## Mn3NiH in P-4m2, #115
r2SCAN meta-GGA results
largest atomic moment: 3.23 μB
magnetisation: 0.00 T
size of the spin polarisation at Fermi level: 0.00 %
lead of parallel spins over the best other order: -164 meV per magnetic atom

## Sr9LaNi5O20 in Cmmm, #65
r2SCAN meta-GGA results
remark: the magnetic order is undecided
largest atomic moment: 0.60 μB
magnetisation: 0.03 T
size of the spin polarisation at Fermi level: 94 %
lead of parallel spins over the best other order: 0.0 meV per magnetic atom

## Fe2WO6 in R3m, #160
r2SCAN+U results
largest atomic moment: 3.85 μB
magnetisation: 0.00 T
lead of parallel spins over the best other order: -194 meV per magnetic atom

## (H3O)Fe2O(AsF6)3F2 in C2/m, #12
r2SCAN+U+rVV10 results
largest atomic moment: 3.74 μB
magnetisation: 0.00 T
lead of parallel spins over the best other order: -229 meV per magnetic atom